Computed values

Compound	Space group	Method	Wavelength of the reflectance dip [nm]	Reflectance at the dip [%]
Zr2MoNi	P4/mmm	DFT (r2SCAN)	460	50
ZrAuGa	P-6m2	DFT (r2SCAN)	400	41
BaZnSb2	Pnma, no. 62	r2SCAN+rVV10	560	38
MgPd4Ga3	R3, no. 146	DFT (r2SCAN)	670	52